DFT results

## rock-salt lithium chloride in Fm-3m
hybrid DFT (HSE06) results
theoretical minimum direct band gap: 7.852 eV
measured: band gap = 9.5 eV (NaCl structure, approximate value)

## B2 LiHg, +1.5% strain along the [110] axis, no transverse cell relaxation
rVV10 results
density of states within about 0.2 eV of the Fermi energy: 0.328 states/eV per atom
mean Fermi velocity ⟨v_F⟩: 11.24 10⁵ m/s
ΔE vs. the undeformed cell: 0.691 meV atom⁻¹
uniaxial stress σ (positive in tension): 0.779 GPa